First-principles data

bare Cu(111), reaction Al(iBu)3 → AlC8H18* + C4H8* + H* (in which further bonds part too; Al(iBu)3 = triisobutylaluminium), 1.48 nm² cell / rev-vdW-DF2//r2SCAN+rVV10 (remark: not checked against measurements; other bonds change too) / reaction energy from the separated reactants to the adsorbed products, with the surface annealed -1.48 eV
pristine (100) surface of TiN, tricarbonyl(trimethylenemethane)ruthenium adsorbed on a full inhibitor layer of benzoic acid (bound by PhCOOH → C7H5O2* + ½ H2; 5.6 per nm²), less one molecule per cell,, in-plane cell area 1.78 nm² / r2SCAN+rVV10 (remark: not checked against measurements) / E_ads of the molecule (negative = bound) -0.43 eV
aminated monoclinic HfO2(001), with 3.8 bridging NH2 and 3.8 bridging OH per nm², MoF6 adsorbed, 1.06 nm² cell / transition-state theory on rev-vdW-DF2//r2SCAN+rVV10 (remark: not checked against measurements; includes a surface proton's move; the slab has a lower form) / Arrhenius activation energy E_a,des for desorption of the intact molecule, T = 250 °C 0.83 eV / lg(k_des/s⁻¹), molecular desorption, T = 150 °C 7.9 / lg(k_des/s⁻¹), molecular desorption, T = 250 °C 9.8 / lg(k_des/s⁻¹), molecular desorption, T = 350 °C 11.1 / lg(k_des/s⁻¹), molecular desorption, T = 450 °C 12.0
bare W(110), H2 adsorbed on a full inhibitor layer of ethanethiol (bound by EtSH → C2H5S* + ½ H2; 6.1 per nm²), 1.48 nm² cell / transition-state theory on r2SCAN+rVV10 (remark: this method missed its lab check on layers' densities and losses) / base-10 logarithm of the Arrhenius A factor for non-dissociative desorption in s⁻¹ at 250 °C 10.9 / lg(k_des/s⁻¹), molecular desorption, T = 150 °C 11.6 / lg(k_des/s⁻¹), molecular desorption, T = 250 °C 11.5 / lg(k_des/s⁻¹), molecular desorption, T = 350 °C 11.4 / lg(k_des/s⁻¹), molecular desorption, T = 450 °C 11.3
Ru(0001) with O adatoms occupying 25% of the hcp hollow sites in a (2×2) array, tricarbonyl(trimethylenemethane)ruthenium adsorbed on a full inhibitor layer of (dimethylamino)trimethylsilane (bound by SiMe3(NMe2) → SiC3H9* + C2H6N*; 1.1 per nm²), in-plane cell area 1.76 nm² / transition-state theory on rev-vdW-DF2//r2SCAN+rVV10 (remark: not checked against measurements; the inhibitors move aside, over an unknown barrier; with estimated vibrations) / Arrhenius activation energy E_a,des for desorption of the intact molecule, T = 250 °C 1.54 eV / lg(k_des/s⁻¹), molecular desorption, T = 150 °C 2.3 / lg(k_des/s⁻¹), molecular desorption, T = 250 °C 5.9 / lg(k_des/s⁻¹), molecular desorption, T = 350 °C 8.2
α-cristobalite SiO2(101) with 4.9 single silanols per nm², reaction Mo(PhEt)2 → Mo(PhEt)* + PhEt (Mo(PhEt)2 = bis(ethylbenzene)molybdenum), 1.63 nm² cell / ωB97M-V//r2SCAN+rVV10 (remark: r2SCAN+rVV10 missed its lab check on barriers; a lower path may exist; the products lie above the transition state) / transition-state energy relative to the adsorbed state 2.65 eV / TS energy relative to separated reactants 1.54 eV